Calculations on BaAgGa2 (Cmcm) with HSE12s yield a calculated band gap of 0.0 eV.